DFT results

Compound & Space group & System & Theory & Remark & Result \\
\hline
magnesium titanium oxide Mg$_{2}$TiO$_{4}$ & Imma & - & HSE06 & - & longest Mg–neighbour distance in the first coordination sphere 2.139 Å \\
tin magnesium oxide Sn$_{2}$MgO$_{3}$ & Pmn2$_{1}$ & (001)-plane biaxial strain: -1% & r2SCAN & - & longest Mg–neighbour distance in the first coordination sphere 1.923 Å; relative change in the (001) interplanar spacing 0.818 % \\
Mg3ZnPb2S4Se2 & P1 & - & HSE06 & - & longest Mg–neighbour distance in the first coordination sphere 2.632 Å \\
Ba2Mg2Sb3 & C2/m & +0.5% uniaxial strain along [001] & HSE06 & - & longest Mg–neighbour distance in the first coordination sphere 3.021 Å; strain averaged over the two transverse directions -0.108 % \\
Mg3MoN3 & Cmcm & - & r2SCAN & - & longest Mg–neighbour distance in the first coordination sphere 2.260 Å \\
magnesium cadmium zinc sulfide Mg$_{2}$CdZnS$_{4}$ & Cm & pressurized to 1.5 GPa & r2SCAN & - & longest Mg–neighbour distance in the first coordination sphere 2.435 Å; volume strain ε$_{V}$ -2.186 % \\
magnesium zirconium fluoride MgZrF$_{6}$ & P4/mmm & (001)-plane biaxial strain: +2.4% & HSE06 & doubtful & longest Mg–neighbour distance in the first coordination sphere 2.129 Å \\
Mg$_{6}$Zn$_{3}$HgS$_{2}$Te$_{8}$ & Cm & (100)-plane biaxial strain: -2% & HSE06 & - & longest Mg–neighbour distance in the first coordination sphere 2.783 Å; relative change in the (100) interplanar spacing 1.408 % \\
magnesium silver aluminum selenide MgAgAlSe$_{3}$ & Cm & uniaxial strain ∥ [010]: -2% & HSE06 & - & longest Mg–neighbour distance in the first coordination sphere 2.621 Å; strain averaged over the two transverse directions 0.599 % \\
SrCaMgPAs & Cmc21 & +3.6% biaxial strain in the (100) plane & HSE06 & - & longest Mg–neighbour distance in the first coordination sphere 2.822 Å; relative change in the (100) interplanar spacing -1.773 % \\
CsMg2Cu2As3 & Pmmm & at 1.5 GPa & r2SCAN & - & longest Mg–neighbour distance in the first coordination sphere 2.915 Å; volume strain ε$_{V}$ -3.705 % \\
Mg5Zn & Amm2 & - & r2SCAN & - & longest Mg–neighbour distance in the first coordination sphere 3.286 Å \\
MgHg2STe2 & Cm & at 0.5 GPa & HSE06 & - & longest Mg–neighbour distance in the first coordination sphere 2.423 Å; volume strain ε$_{V}$ -1.110 % \\
high-pressure clinoenstatite (MgSiO3) & C2/c & +1% biaxial strain in the (100) plane & r2SCAN & - & longest Mg–neighbour distance in the first coordination sphere 2.382 Å; relative change in the (100) interplanar spacing -0.340 % \\
Mg2AsP7 & P1 & -2% uniaxial strain along [001] & HSE06 & - & longest Mg–neighbour distance in the first coordination sphere 2.933 Å; strain averaged over the two transverse directions 0.523 % \\
magnesium vanadium oxide MgV$_{2}$O$_{5}$ & Cmcm & pressurized to 6 GPa & r2SCAN & - & longest Mg–neighbour distance in the first coordination sphere 2.211 Å; volume strain ε$_{V}$ -4.828 % \\